Calculated properties

r2SCAN meta-GGA run on bismuth-doped ZrO2 in the polar Pca2_1 phase, Bi on 18.8% of cation sites with compensating V_O on 4.69% of O sites, stress-free, one quasi-random Zr26Bi6O61 cell (remark: a more distorted form of the stress-free polar phase is lower) finished: mean strain-clamped static permittivity, electronic plus ionic = 30.3, static dielectric constant along the long a axis at fixed strain = 25.7, low-frequency dielectric constant along [010], clamped cell = 31.2, polar-axis (c) static dielectric constant, strain-clamped = 34.0
r2SCAN+rVV10 run on yttrium-doped ZrO2 in the polar Pca2_1 phase, Y on 12.5% of cation sites with compensating V_O on 3.12% of O sites, (001) film at +2% biaxial strain, one quasi-random Zr28Y4O62 cell (remark: not checked against measurements; a more distorted form of the stress-free polar phase is lower) finished: mean strain-clamped static permittivity, electronic plus ionic = 27.0, low-frequency dielectric constant along the growth direction at constant strain = 30.4, orientationally averaged ε∞ = 4.84, static dielectric constant along the long a axis at fixed strain = 22.2, low-frequency dielectric constant along [010], clamped cell = 28.3, polar-axis (c) static dielectric constant, strain-clamped = 30.4
r2SCAN+rVV10 run on Al-doped monoclinic Hf0.5Zr0.5O2 (P21/c) with Al on 12.5% of cation sites and charge-compensating vacancies on 3.12% of O sites, clamped to the polar phase's (001) plane at -2% biaxial strain, in its own lowest orientation, one quasi-random Hf14Zr14Al4O62 cell (remark: not checked against measurements) finished: mean strain-clamped static permittivity, electronic plus ionic = 18.1, clamped out-of-plane static dielectric constant with the long axis normal to the film and the 2-fold axis in-plane = 15.4, orientationally averaged ε∞ = 4.59, lowest principal static dielectric constant at constant strain = 15.2, intermediate principal static κ at fixed strain = 18.1, highest principal static k value at fixed strain = 21.0
r2SCAN meta-GGA run on monoclinic polymorph of Hf0.5Zr0.5O2 (space group P21/c), clamped to the polar phase's (001) plane at +2% biaxial strain, in its own lowest orientation, one quasi-random Hf16Zr16O64 cell (remark: not checked against measurements) finished: mean strain-clamped static permittivity, electronic plus ionic = 18.8, clamped static ε⊥ with the long axis and the twofold axis in-plane = 21.4, orientationally averaged ε∞ = 4.69, lowest principal static dielectric constant at constant strain = 15.8, intermediate principal static κ at fixed strain = 19.1, highest principal static k value at fixed strain = 21.4
r2SCAN+rVV10 run on polar orthorhombic (Pca21) Hf0.5Zr0.5O2 with Sc on 6.25% of the cation sites and F on 3.12% of the anion sites, stress-free, one quasi-random Hf15Zr15Sc2O62F2 cell finished: mean strain-clamped static permittivity, electronic plus ionic = 22.2, static dielectric constant along the long a axis at fixed strain = 19.6, low-frequency dielectric constant along [010], clamped cell = 23.5, polar-axis (c) static dielectric constant, strain-clamped = 23.6
DFT (PBEsol) run on Ti-substituted ZrO2 (monoclinic, P21/c) with a Ti cation fraction of 12.5%, clamped to the polar phase's (001) plane at 0% biaxial strain, in its own lowest orientation, one quasi-random Zr28Ti4O64 cell (remark: not checked against measurements) finished: mean strain-clamped static permittivity, electronic plus ionic = 23.2, clamped out-of-plane static dielectric constant with the long axis normal to the film and the 2-fold axis in-plane = 18.3, orientationally averaged ε∞ = 5.59, lowest principal static dielectric constant at constant strain = 17.8, intermediate principal static κ at fixed strain = 25.5, highest principal static k value at fixed strain = 26.4
r2SCAN meta-GGA run on Sc-doped monoclinic Hf0.5Zr0.5O2 (P21/c) with Sc on 18.8% of cation sites and charge-compensating vacancies on 4.69% of O sites, stress-free, one quasi-random Hf13Zr13Sc6O61 cell finished: mean strain-clamped static permittivity, electronic plus ionic = 18.0, lowest principal static dielectric constant at constant strain = 15.9, intermediate principal static κ at fixed strain = 18.5, highest principal static k value at fixed strain = 19.6
DFT (PBEsol) run on rutile modification of TiO2, (101) film at -1% biaxial strain, space group P21/c, the ideal rutile cell's axes, single domain at 0 K and fixed strain (remark: the same calculation in r2SCAN+rVV10 missed its lab check; functionals disagree over twofold along one direction; undoped rutile TiO2 comes out much too soft) finished: orientationally averaged static dielectric constant = 423, static relative permittivity along the film normal = 710, static dielectric constant ε0 in the a direction = 327, static permittivity εb = 274, c-axis static dielectric constant = 670
DFT (PBEsol) run on Sr-doped monoclinic ZrO2 (P21/c) with Sr on 6.25% of cation sites and charge-compensating vacancies on 3.12% of O sites, clamped to the polar phase's (001) plane at 0% biaxial strain, in its own lowest orientation, one quasi-random Zr30Sr2O62 cell (remark: not checked against measurements) finished: mean strain-clamped static permittivity, electronic plus ionic = 20.8, clamped out-of-plane static dielectric constant with the long axis normal to the film and the 2-fold axis in-plane = 17.6, orientationally averaged ε∞ = 5.19, lowest principal static dielectric constant at constant strain = 17.5, intermediate principal static κ at fixed strain = 22.1, highest principal static k value at fixed strain = 22.9
r2SCAN+rVV10 run on Ge-substituted Hf0.5Zr0.5O2 (monoclinic, P21/c) with a Ge cation fraction of 6.25%, clamped to the polar phase's (111) plane at +3% biaxial strain, in its own lowest orientation, one quasi-random Hf15Zr15Ge2O64 cell (remark: not checked against measurements) finished: mean strain-clamped static permittivity, electronic plus ionic = 20.0, zero-frequency out-of-plane permittivity, strain-clamped, with long axis roughly 55° and twofold axis roughly 55° from the film normal and the normal in the obtuse monoclinic angle = 19.8, orientationally averaged ε∞ = 4.82, lowest principal static dielectric constant at constant strain = 16.5, intermediate principal static κ at fixed strain = 20.6, highest principal static k value at fixed strain = 23.0
r2SCAN+rVV10 with PBEsol's Born charges and ε∞ run on Zr-alloyed SrTiO3 perovskite with 1 Zr on the Ti sublattice per 4 formula units, (001) film at -3% biaxial strain, space group P4, pseudocubic axes a ≤ b, single domain at 0 K and fixed strain (remark: this method missed its lab check; for one orientation of the dopants; the cell is polar, so this may be a frozen ferroelectric's response; omits the quantum motion that keeps real SrTiO3 non-polar) finished: orientationally averaged static dielectric constant = 57.3, static relative permittivity along the film normal = 40.6, static dielectric constant ε0 in the a direction = 65.6, static permittivity εb = 65.6, c-axis static dielectric constant = 40.6
DFT (PBEsol) run on perovskite BaTiO3 with 6 Sn for Ti in 8 formula units, one quasi-random cell, stress-free, space group P4mm, pseudocubic axes a ≤ b ≤ c, single domain at 0 K and fixed strain (remark: the same calculation in r2SCAN+rVV10 missed its lab check) finished: orientationally averaged static dielectric constant = 27.1, static dielectric constant ε0 in the a direction = 29.4, static permittivity εb = 29.4, c-axis static dielectric constant = 22.4
r2SCAN+rVV10 run on tetragonal (P42/nmc) ZrO2 with Ga on 6.25% of the cation sites and compensating vacancies on 1.56% of the O sites, clamped to the polar phase's (001) plane at -2% biaxial strain, in its own lowest orientation, one quasi-random Zr30Ga2O63 cell (remark: this method missed its lab check) finished: mean strain-clamped static permittivity, electronic plus ionic = 34.5, ε⊥ at constant strain (4-fold axis in-plane) = 43.8, lowest principal static dielectric constant at constant strain = 19.3, intermediate principal static κ at fixed strain = 40.2, highest principal static k value at fixed strain = 43.9
DFT (PBEsol) run on calcium-doped tetragonal ZrO2 (space group P42/nmc) with Ca on 3.12% of its cation sites and compensating vacancies on 1.56% of its O sites, clamped to the polar phase's (001) plane at 0% biaxial strain, in its own lowest orientation, one quasi-random Zr31CaO63 cell (remark: the same calculation in r2SCAN+rVV10 missed its lab check) finished: mean strain-clamped static permittivity, electronic plus ionic = 55.5, ε⊥ at constant strain (4-fold axis in-plane) = 73.8, lowest principal static dielectric constant at constant strain = 20.6, intermediate principal static κ at fixed strain = 67.4, highest principal static k value at fixed strain = 78.6
DFT (PBEsol) run on RP-structured Sr4Ti3O10, (001) film at -3% biaxial strain, space group Cmce, the ideal Ruddlesden-Popper cell's axes a ≤ b, single domain at 0 K and fixed strain (remark: the same calculation in r2SCAN+rVV10 missed its lab check; the Ruddlesden-Popper cell can't hold tilts that may lower it) finished: orientationally averaged static dielectric constant = 71.0, static relative permittivity along the film normal = 67.9, static dielectric constant ε0 in the a direction = 72.5, static permittivity εb = 72.5, c-axis static dielectric constant = 67.9
DFT (PBEsol) run on anatase TiO2:Mg,Ta (1 Mg and 2 Ta at Ti sites, 8-formula-unit cell), lowest arrangement found, stress-free, space group Cm, the ideal anatase cell's axes a ≤ b, single domain at 0 K and fixed strain (remark: the same calculation in r2SCAN+rVV10 missed its lab check; the cell is polar, so this may be a frozen ferroelectric's response) finished: orientationally averaged static dielectric constant = 75.9, static dielectric constant ε0 in the a direction = 103, static permittivity εb = 104, c-axis static dielectric constant = 21.1
DFT (PBEsol) run on polar orthorhombic (Pca21) HfO2 with Be on 3.12% of the cation sites and compensating vacancies on 1.56% of the O sites, (111) film at 0% biaxial strain, one quasi-random Hf31BeO63 cell (remark: not checked against measurements) finished: mean strain-clamped static permittivity, electronic plus ionic = 22.2, low-frequency dielectric constant along the growth direction at constant strain = 23.1, orientationally averaged ε∞ = 5.05, static dielectric constant along the long a axis at fixed strain = 19.6, low-frequency dielectric constant along [010], clamped cell = 24.3, polar-axis (c) static dielectric constant, strain-clamped = 22.8
DFT (PBEsol) run on tetragonal P42/nmc phase of ZrO2 with Gd (12.5% of cation sites) and Ti (6.25% of cation sites), charge-balanced by vacancies on 3.12% of the O sublattice, stress-free, one quasi-random Zr26Gd4Ti2O62 cell (remark: the same calculation in r2SCAN+rVV10 missed its lab check; the tetragonal cell is distorted, and is tetragonal only on average; the cell is held, and may deform if free) finished: mean strain-clamped static permittivity, electronic plus ionic = 35.8, lowest principal static dielectric constant at constant strain = 28.7, intermediate principal static κ at fixed strain = 31.5, highest principal static k value at fixed strain = 47.2
r2SCAN meta-GGA run on tetragonal (P42/nmc) Hf0.5Zr0.5O2 doped with Si on 6.25% of the cation sites, plus uncompensated vacancies on 3.12% of the O sites, stress-free, one quasi-random Hf15Zr15Si2O62 cell (remark: the same calculation in r2SCAN+rVV10 missed its lab check; the tetragonal cell is distorted, and is tetragonal only on average) finished: mean strain-clamped static permittivity, electronic plus ionic = 32.1, lowest principal static dielectric constant at constant strain = 18.9, intermediate principal static κ at fixed strain = 34.6, highest principal static k value at fixed strain = 42.8
r2SCAN meta-GGA run on Si-substituted ZrO2 with the tetragonal P42/nmc structure and an Si cation fraction of 6.25%, clamped to the polar phase's (111) plane at +3% biaxial strain, in its own lowest orientation, one quasi-random Zr30Si2O64 cell (remark: the same calculation in r2SCAN+rVV10 missed its lab check; the tetragonal cell is distorted, and is tetragonal only on average) finished: mean strain-clamped static permittivity, electronic plus ionic = 29.6, out-of-plane static permittivity at fixed strain, fourfold axis about 55° from the film normal = 23.3, lowest principal static dielectric constant at constant strain = 21.1, intermediate principal static κ at fixed strain = 26.4, highest principal static k value at fixed strain = 41.4
r2SCAN meta-GGA run on tetragonal Hf0.5Zr0.5O2 (P42/nmc) whose O sites are 1.56% vacant, uncompensated, clamped to the polar phase's (001) plane at 0% biaxial strain, in its own lowest orientation, one quasi-random Hf16Zr16O63 cell (remark: the same calculation in r2SCAN+rVV10 missed its lab check) finished: mean strain-clamped static permittivity, electronic plus ionic = 87.8, ε⊥ at constant strain (4-fold axis in-plane) = 124.0, lowest principal static dielectric constant at constant strain = 17.5, intermediate principal static κ at fixed strain = 103.9, highest principal static k value at fixed strain = 142.0
DFT-LDA run on rutile TiO2 with 2 Al for Ti and 1 O vacancy in 16 formula units, lowest arrangement found, (100) film at 0% biaxial strain, space group Fmm2, the ideal rutile cell's axes, single domain at 0 K and fixed strain (remark: the same calculation in r2SCAN+rVV10 missed its lab check; functionals give different space groups; undoped rutile TiO2 comes out much too soft) finished: orientationally averaged static dielectric constant = 199, static relative permittivity along the film normal = 80.8, static dielectric constant ε0 in the a direction = 81.2, static permittivity εb = 81.3, c-axis static dielectric constant = 436
DFT-LDA run on CaZrO3 perovskite, (001) film at +2% biaxial strain, space group P21/m, pseudocubic axes a ≤ b, single domain at 0 K and fixed strain (remark: not checked against measurements) finished: orientationally averaged static dielectric constant = 71.3, static relative permittivity along the film normal = 25.7, static dielectric constant ε0 in the a direction = 41.0, static permittivity εb = 147, c-axis static dielectric constant = 25.6
DFT (PBEsol) run on SrTiO3 (perovskite, 8 f.u. cell, 4 La in place of Sr, 4 Sc in place of Ti), one quasi-random cell, stress-free, space group P1, pseudocubic axes a ≤ b ≤ c, single domain at 0 K and fixed strain (remark: the same calculation in r2SCAN+rVV10 missed its lab check; the cell is polar, so this may be a frozen ferroelectric's response; omits the quantum motion that keeps real SrTiO3 non-polar) finished: orientationally averaged static dielectric constant = 50.0, static dielectric constant ε0 in the a direction = 48.9, static permittivity εb = 53.5, c-axis static dielectric constant = 47.6
DFT (PBEsol) run on monoclinic (P21/c) ZrO2 with uncompensated vacancies on 1.56% of the O sites, clamped to the polar phase's (111) plane at 0% biaxial strain, in its own lowest orientation, Zr32O63 cell (remark: not checked against measurements; the monoclinic phase is strongly distorted) finished: mean strain-clamped static permittivity, electronic plus ionic = 26.0, static permittivity normal to the film at fixed strain, with its long axis at about 55° to the film's normal, its twofold axis at about 55° to the film's normal and the normal within its acute angle = 22.9, orientationally averaged ε∞ = 5.51, lowest principal static dielectric constant at constant strain = 17.9, intermediate principal static κ at fixed strain = 24.7, highest principal static k value at fixed strain = 35.5
r2SCAN+rVV10 run on strontium-doped tetragonal ZrO2 (space group P42/nmc) with Sr on 9.38% of its cation sites and compensating vacancies on 4.69% of its O sites, stress-free, one quasi-random Zr29Sr3O61 cell (remark: this method missed its lab check; the tetragonal cell is distorted, and is tetragonal only on average; the cell is held, and may deform if free; nearer to cubic than to tetragonal) finished: mean strain-clamped static permittivity, electronic plus ionic = 30.9, lowest principal static dielectric constant at constant strain = 26.5, intermediate principal static κ at fixed strain = 28.0, highest principal static k value at fixed strain = 38.3
DFT (PBEsol) run on polar orthorhombic (Pca21) ZrO2 with Y on 3.12% of the cation sites and Ta on 3.12% of the cation sites, stress-free, one quasi-random Zr30YTaO64 cell finished: mean strain-clamped static permittivity, electronic plus ionic = 26.5, static dielectric constant along the long a axis at fixed strain = 22.8, low-frequency dielectric constant along [010], clamped cell = 29.2, polar-axis (c) static dielectric constant, strain-clamped = 27.6
r2SCAN+rVV10 run on polar orthorhombic (Pca21) HfO2 with C on 6.25% of the cation sites, stress-free, one quasi-random Hf30C2O64 cell finished: mean strain-clamped static permittivity, electronic plus ionic = 19.8, static dielectric constant along the long a axis at fixed strain = 18.0, low-frequency dielectric constant along [010], clamped cell = 20.0, polar-axis (c) static dielectric constant, strain-clamped = 21.4
r2SCAN meta-GGA run on scandium-doped ZrO2 in the polar Pca2_1 phase, Sc on 12.5% of cation sites with compensating V_O on 3.12% of O sites, stress-free, one quasi-random Zr28Sc4O62 cell (remark: the polar phase is strongly distorted) finished: mean strain-clamped static permittivity, electronic plus ionic = 30.2, static dielectric constant along the long a axis at fixed strain = 21.6, low-frequency dielectric constant along [010], clamped cell = 27.8, polar-axis (c) static dielectric constant, strain-clamped = 41.4
r2SCAN+rVV10 run on La-doped monoclinic ZrO2 (P21/c) with La on 12.5% of cation sites and charge-compensating vacancies on 3.12% of O sites, clamped to the polar phase's (001) plane at +2% biaxial strain, in its own lowest orientation, one quasi-random Zr28La4O62 cell (remark: not checked against measurements) finished: mean strain-clamped static permittivity, electronic plus ionic = 21.0, clamped static ε⊥ with the long axis and the twofold axis in-plane = 23.3, orientationally averaged ε∞ = 4.77, lowest principal static dielectric constant at constant strain = 18.2, intermediate principal static κ at fixed strain = 21.4, highest principal static k value at fixed strain = 23.4
r2SCAN+rVV10 with PBEsol's Born charges and ε∞ run on (110)-oriented rock-salt MgO/BeO superlattice, 7 and 1 cation planes in turn, stress-free, space group Pm, pseudocubic axes a ≤ b, single domain at 0 K and fixed strain (remark: not checked against measurements; r2SCAN+rVV10 misses the rise in permittivity seen in real (Be,Mg)O films) finished: orientationally averaged static dielectric constant = 9.32, static εr normal to the layers = 8.90, static dielectric constant ε0 in the a direction = 9.12, static permittivity εb = 9.12, c-axis static dielectric constant = 9.73
DFT-LDA run on gadolinium-doped HfO2 in the polar Pca2_1 phase, Gd on 6.25% of cation sites with compensating V_O on 1.56% of O sites, (001) film at +3% biaxial strain, one quasi-random Hf30Gd2O63 cell (remark: not checked against measurements) finished: mean strain-clamped static permittivity, electronic plus ionic = 24.9, low-frequency dielectric constant along the growth direction at constant strain = 25.0, orientationally averaged ε∞ = 5.09, static dielectric constant along the long a axis at fixed strain = 21.1, low-frequency dielectric constant along [010], clamped cell = 28.6, polar-axis (c) static dielectric constant, strain-clamped = 25.0